First-principles data

We ran r2SCAN on HfPdSi [P2_1/m, no. 11] and found that its (ρλ)_max (worst transport axis) is 66.2 ×10⁻¹⁶ Ω m². When BaCo4Ge6 [I-42m, no. 121] is calculated with r2SCAN, the (ρλ)_max (worst transport axis) is 65.9 ×10⁻¹⁶ Ω m² and the spin polarization of the current is 14 %. We ran r2SCAN on NbVCo [Imma] and found that its (ρλ)_max (worst transport axis) is 14.9 ×10⁻¹⁶ Ω m². When CrGa2Sb2 [Ibam] is calculated with r2SCAN, the (ρλ)_max (worst transport axis) is 288 ×10⁻¹⁶ Ω m².